{"formula": "CoGa2Al6", "sg": "Immm", "case": "(001) surface, 6.2 Å film", "xc": "r2SCAN+rVV10", "surface formation energy [J/m²]": 1.1}
{"formula": "tetragonal SnAgBa(100) surface", "sg": "#129", "case": "4.9 Å film", "xc": "PBEsol", "surface formation energy [J/m²]": 0.6}
{"formula": "tetragonal AuNiTi2(110) surface", "sg": "#99", "case": "4.5 Å film", "xc": "HISS", "remark": "doubtful: it includes the strain energy of another functional's geometry", "surface formation energy [J/m²]": 1.7}
{"formula": "tetragonal Mg4Sr(101) surface", "sg": "#87", "case": "12.8 Å film", "xc": "HISS", "remark": "doubtful: it includes the strain energy of another functional's geometry", "surface formation energy [J/m²]": 0.8}